First-principles data

According to r2SCAN meta-GGA, Na_Ga in beta-gallium sesquioxide (q = -2 defect at the Ga(oct) position) has a minimum sodium–oxygen separation r_min of 2.12 Å, a bond-stretching force constant k between Na and its nearest O neighbor of 4.6 eV/Å², a distance from Na to each of its 2nd to 3rd closest O neighbors of 2.20 Å, a bond-stretching force constant between sodium and each of its 2nd to 3rd closest oxygen atoms of 3.1 eV/Å², a Na–O distance (4th nearest O atom) of 2.22 Å and a bond-stretching force constant k between Na and its 4th closest O atom of 2.8 eV/Å².

According to HSE06 hybrid DFT, Na_Zn in IGZO (ZnInGaO4) (space group R3m) (modeled as ordered, charge state q = -1) (remark: its small supercell probably lowers the symmetry) has a minimum sodium–oxygen separation r_min of 2.15 Å, a bond-stretching force constant k between Na and its nearest O neighbor of 4.0 eV/Å², a d(Na–O) for the 2nd–4th nearest O atoms of 2.18 Å, a Na–O stretching force constant for the 2nd to 4th nearest O atoms of 3.4 eV/Å², a Na–O distance (5th nearest O atom) of 2.46 Å and a bond-stretching force constant k between Na and its 5th closest O atom of 0.1 eV/Å².

According to HSE06 hybrid DFT, Na_Hf in baddeleyite-type hafnium(IV) oxide (q = -3) has a minimum sodium–oxygen separation r_min of 2.17 Å, a bond-stretching force constant k between Na and its nearest O neighbor of 3.0 eV/Å², a d(Na–O) for the 2nd closest O atom of 2.19 Å, a bond-stretching force constant between sodium and its 2nd closest oxygen atom of 2.6 eV/Å², a Na–O distance (3rd nearest O atom) of 2.25 Å and a Na–O stretching force constant for the 3rd nearest O atom of 1.8 eV/Å².

According to DFT (PBEsol), Na on Al's site in alpha-Al2O3 (space group R-3c) (charge -2) has a separation between the sodium atom and each of its 3 nearest oxygen atoms of 2.03 Å, a Na–O bond-stretching force constant (3 nearest O neighbours) of 7.2 eV/Å², a distance from Na to each of its 4th through 6th closest O neighbors of 2.22 Å and a Na–O stretching force constant for the 4th to 6th nearest O atoms of 2.2 eV/Å².